r²SCAN gives the (10-17) surface of Nb4Re [R-3m] a specific surface energy of 2.92 J/m².
r²SCAN gives Ba3Sr3Sb2N2 [R-3m] a mass per unit volume of 5.11 g/cm3, an energy above the convex hull of competing phases of 46 meV/atom and a crystal binding energy relative to isolated atoms of 3.67 eV per atom.
r²SCAN predicts that 4H-Ge [P6₃/mmc, no. 194] has a mass per unit volume of 5.27 g/cm3, an energy above the convex hull of competing phases of 7 meV/atom and a crystal binding energy relative to isolated atoms of 3.87 eV per atom. Measurements on Ge (Fd-3m) find a cohesive energy of 374.5 kJ/mol, or 3.881 eV per atom (heat of sublimation). Measurements on Ge (diamond cubic, Fd-3m) find a density of 5.36 g/cm³.
r²SCAN+rVV10 predicts that Ga₂Se₅ (20-1) [C2, no. 5] has an ionization energy of 5.46 eV.
r²SCAN predicts that the (10-14) surface of Sc2In2S [R-3m] has a specific surface energy of 0.68 J/m².
HSE gives Li2Cd2O3 [C2/m] a calculated smallest direct gap of 1.82 eV and a bandgap calculated with spin–orbit coupling (SOC) of 1.64 eV.
HSE gives CuFSrTe [P4/nmm, no. 129] a calculated smallest direct gap of 2.52 eV.
r²SCAN+rVV10 gives O₃Sn₂Sr [Pcca, no. 54] a ΔE_f of -2.00 eV per atom.
r²SCAN predicts that Co₂₄HfIr₇Sc₁₆ [C2/m, no. 12] has an atomic volume of 14.5 Å³ per atom.
r²SCAN predicts that Ga₃Sr₂ [Cmcm, no. 63] has a calculated bandgap energy of 0.00 eV.
r²SCAN predicts that a neutral O vacancy in Ca3IrO6 [R-3] (O-rich) has an E_f of 3.40 eV.
r²SCAN predicts that S₃₂Sn₁₅Ti (02-21) [R-3m, no. 166] has an ionization energy of 5.66 eV.